Simulation summary

| Crystal | Space group | Method | Average electron effective mass [mₑ] |
|---|---|---|---|
| tetragonal KGaPbS₄ | I4̄, No. 82 | PBEsol+D3(BJ) | 1.07 |